wurtzite AlN (space group P63mc), Li on Al's site, charge +1, spin 3/2, about C3v symmetry, nucleus: Al with 4 N at 1.87 to 1.92 Å, 1.92 Å from the atom with the most spin, mean of 3 alike by PBEsol on HSE06 geometries => ²⁷Al CQ 5.37 MHz, integrated spin magnetization in the atom's Voronoi volume 0.003 electrons
theta-aluminum(III) oxide (space group C2/m), Hf-for-Al substitution (HfAl), charge 0, spin 1/2, on the Al site with 6 O at a mean 1.93 Å, about Cs symmetry, nucleus: Al with 6 O at 1.81 to 1.99 Å, 3.05 Å from the atom with the most spin, mean of 2 alike by DFT-HSE06 => ²⁷Al CQ -4.93 MHz, quadrupolar asymmetry parameter ηQ 0.60, integrated spin magnetization in the atom's Voronoi volume 0.010 electrons, integrated s spin density inside the atomic PAW sphere 0.007 electrons, p-projected spin magnetization within the atom's PAW sphere 0.003 electrons, atomic d spin population ρd (PAW sphere) 0.002 electrons